DFT results

Calculations on Cr substituting for Sc in 2H-ScCuO2 (P63/mmc) (25% Cr) with HSE06 yield a calculated largest E<sub>g</sub> near the Fermi energy of 3.091 eV, a calculated energy gap between occupied and unoccupied states of 3.091 eV, a net μ<sub>spin</sub> per cell of 3 Bohr magnetons and a maximum site-projected spin moment of 2.710 Bohr magnetons. When undoped ScCuO2 (phase not stated) is measured, the optical gap is 3.3 eV.